Simulation summary

With DFT (PBEsol), we obtain for barium bismuth sulfide (BaBi2S4) [Cmcm, #63] an incompressibility of 59 GPa.